DFT results

Crystal	Space group	Method	Density [g/cm3]	Average distance from each atom to its closest neighbor [Å]	Lattice parameter a [Å]	b-axis lattice constant [Å]	Unit-cell edge length c [Å]	Lattice angle β of the conventional cell [°]
HfTi2N3	P2/m	DFT (PBEsol)	8.694	2.138	5.290	3.057	7.469	90.08